When CsTlHgSe2 (Pmc21, no. 26) is calculated with r2SCAN+rVV10, the formation energy is -0.67 eV per atom. When RbCuF3 (Pm-3m) is calculated with r2SCAN, the largest atomic moment is 0.77 μB, the magnetisation is 0.17 T, the size of the spin polarisation at Fermi level is 100 % and the lead of parallel spins over the best other order is 22 meV per magnetic atom. When ordered Cd0.5Zn0.5S (Pmc21, no. 26) is calculated with DD-RSH-CAM with spin-orbit coupling, the theoretical band gap is 3.25 eV. When Zr3Ni4Sb2As2 (I-42m, no. 121) is calculated with r2SCAN, the magnetic moment is 0.00 μB per atom. When NaCu(CN)2 (C2/m) is calculated with r2SCAN, the formation energy is -0.06 eV per atom. We ran r2SCAN on W9O25Cl4 (P-1) and found that its density is 4.38 g/cm³, its energy above competing phases is 32 meV/atom and its cohesive energy is 6.04 eV/atom. We ran PBE on VSi2O6 (P42/mnm, no. 136) and found that its largest atomic moment is 0.79 μB, its magnetisation is 0.00 T and its lead of parallel spins over the best other order is -10 meV per magnetic atom. We ran HSE06 on Ag2TiBr6 (P-31m) and found that its theoretical least direct gap is 1.82 eV. We ran PBE on K2ReF6 (P-3m1) and found that its magnetic moment is 0.00 μB per atom. We ran HSE06 on NaMn2HO2 (Cc, no. 9) and found that its theoretical band gap is 3.38 eV. When PrMg3Zn4 (P4/mmm, no. 123) is calculated with r2SCAN, the density is 5.04 g/cm³ and the states at Fermi level is 0.371 per eV per atom. When Na4MoFe2As4 (I-42m, no. 121) is calculated with r2SCAN+rVV10, the formation energy is -0.42 eV per atom. We ran PBE on HfNiGa (P-62m) and found that its density is 10.91 g/cm³, its energy above competing phases is -88 meV/atom, its cohesive energy is 5.23 eV/atom and its states at Fermi level is 0.29 per eV per atom. When Ca3SiH2 (Cmcm, no. 63) is calculated with HSE06, the theoretical least direct gap is 0.80 eV. We ran r2SCAN on AgCoCrS3 (P3m1, no. 156) and found that its formation energy is -0.63 eV per atom. We ran r2SCAN on BaCu2O2F2 (I41, no. 80) and found that its volume is 14.2 Å³ per atom. We ran HSE06 with spin-orbit coupling on Cu2SiTe3 (C2221, no. 20) and found that its theoretical band gap is 0.80 eV. We ran r2SCAN on CsInTe2 (C2/c) and found that its density is 4.59 g/cm³, its energy above competing phases is 32 meV/atom and its cohesive energy is 2.81 eV/atom. We ran r2SCAN on Co3CrO5(OH)3 (Pm, no. 6) and found that its theoretical least direct gap is 0.51 eV. We ran r2SCAN on LaFeH3 (Pm-3m) and found that its formation energy is -0.37 eV per atom. We ran HSE06 on Li2ZnGeS4 (I-4, no. 82) and found that its magnetic moment is 0.00 μB per atom. We ran r2SCAN on Na2Co3O6 (C2/m, no. 12) (remark: the magnetic order is undecided) and found that its largest atomic moment is 0.25 μB, its magnetisation is 0.00 T, its size of the spin polarisation at Fermi level is 0.0 % and its lead of parallel spins over the best other order is -1 meV per magnetic atom. When potassium hexafluorophosphate (Cmc21, no. 36) (start: r²SCAN) is calculated with G0W0@r2SCAN, the least direct gap by G0W0 from r2SCAN is 13.28 eV and the excess of the least direct gap over the band gap by G0W0 from r2SCAN is 0.02 eV. When YMgAgP2 (P3m1) is calculated with r2SCAN+rVV10, the formation energy is -1.01 eV per atom.